r2SCAN predicts that Hf5Cu3 (P4/mmm) has a N(E) within ~0.4 eV of EF of 0.755 states/eV per atom.